First-principles data

## dicobalt hexacarbonyl tert-butylacetylene adsorbed on a free sheet of graphene, adsorbed without dissociation, 0.77/nm²
r2SCAN+rVV10 results
shortest nonbonded distance from adsorbate H to surface C: 2.48 Å
largest change in Co-Co bond length on adsorption: 0.017 Å
largest change in Co-C bond length on adsorption: -0.013 Å